DFT results

Within r2SCAN+rVV10, triclinic Ag₉O₂F₁₄ [P1] is found to have an other spins edge below the valence band top of 0.04 eV and an other spins edge above the conduction band bottom of 0.07 eV. Within r2SCAN+U, perovskite samarium nickelate [Pnma] is found to have an other spins edge below the valence band top of 0.85 eV and an other spins edge above the conduction band bottom of 1.48 eV. PuNCl [R-3m] was studied in r2SCAN+rVV10, where its other spins edge below the valence band top equals 0.71 eV and its other spins edge above the conduction band bottom equals 1.08 eV.